Calculated properties

| crystal | symmetry | system | theory | remark | surface energy γ [J m-2] |
|---|---|---|---|---|---|
| Au1 Ca5 Zn4 | P4/mmm | (110) slab, 7.6-Å-thick slab | HSE | doubtful: it includes the strain energy of another functional's geometry | 0.69 |
| Al2 Ba1 Sn2 | P4/nmm | (100) slab, 10.1-Å-thick slab | GGA-PBEsol | - | 0.52 |
| Cr1 Mo3 Nb4 | P4/mmm | (110) slab, 11.2-Å-thick slab | r²SCAN | doubtful: it includes the strain energy of another functional's geometry | 2.66 |
| Nb1 Rh3 Ti2 | P4/mmm | (110) slab, 4.1-Å-thick slab | GGA-PBEsol | - | 2.27 |
| Fe4Al3Si | P4/mmm | (110) surface, 7.9 Å film | GGA-PBEsol | - | 2.37 |
| Ir1 Ru2 Sc3 | P4/mmm | (110) slab, 9.0-Å-thick slab | GGA-PBEsol | - | 2.15 |
| Hf4 Ru5 Y1 | P4/mmm | (110) slab, 9.1-Å-thick slab | HSE03 | doubtful: it includes the strain energy of another functional's geometry | 2.45 |
| Mn1 Ti2 Zr1 | P4/mmm | (110) slab, 6.4-Å-thick slab | HSEsol | doubtful: it includes the strain energy of another functional's geometry | 2.28 |
| chalcopyrite Ga₀.₅Al₀.₅As | - | (110) slab, 10.0-Å-thick slab | r²SCAN | - | 0.80 |
| tetragonal AgTaO₃ | - | (101) slab, 8.0-Å-thick slab | GGA-PBEsol | - | 0.82 |
| Fe2 Rh1 Zr3 | P4/mmm | (101) slab, 12.0-Å-thick slab | HSE | doubtful: it includes the strain energy of another functional's geometry | 1.79 |
| I1 O6 Rh1 Sr1 | P312 | (11-20) slab, 5.2-Å-thick slab | r2SCAN+rVV10 | - | 1.03 |
| I2 In1 | Pnna | (001) slab, 11.0-Å-thick slab | AM05 | doubtful: it includes the strain energy of another functional's geometry | 0.01 |
| Al2 Ga1 In1 P2 Sb2 | Cm | (010) slab, 8.3-Å-thick slab | PBEsol+D3(BJ) | doubtful: it includes the strain energy of another functional's geometry | 0.75 |
| Ga1 Ru2 V1 | Fm-3m | (110) slab, 4.2-Å-thick slab | GGA-PBEsol | - | 2.49 |
| Ag1 Sb1 Se3 | C2/m | (100) slab, 20.4-Å-thick slab | MS1 | doubtful: it includes the strain energy of another functional's geometry | 0.20 |
| Mg1 Te3 Zn2 | I-4m2 | (100) slab, 10.9-Å-thick slab | MACE-MPA-0+D3(BJ) (machine-learned potential) | - | 0.42 |
| Fe1 Mn1 Ni3 Pt1 | P4mm | (110) slab, 7.4-Å-thick slab | r²SCAN | doubtful: it includes the strain energy of another functional's geometry | 2.03 |
| As2 Cs1 Ru2 | I4/mmm | (101) slab, 15.5-Å-thick slab | r²SCAN | - | 1.09 |
| Al3 Nb2 Rh1 | P6₃/mmc | (10-10) slab, 13.5-Å-thick slab | HSE12 | doubtful: it includes the strain energy of another functional's geometry | 2.00 |
| La2 P1 Pt2 Sb1 | P3m1 | (11-20) slab, 8.8-Å-thick slab | r2SCAN+SOC | doubtful: it includes the strain energy of another functional's geometry | 1.04 |
| K1 Li1 O1 | Cmce | (110) slab, 12.8-Å-thick slab | GAM | doubtful: it includes the strain energy of another functional's geometry | 0.36 |
| SrPd2Ga | P63/mmc | (10-10) surface, 7.5 Å film | HSE | doubtful: it includes the strain energy of another functional's geometry | 1.05 |
| Au4 Nb1 | I4/m | (101) slab, 10.5-Å-thick slab | WC | doubtful: it includes the strain energy of another functional's geometry | 1.78 |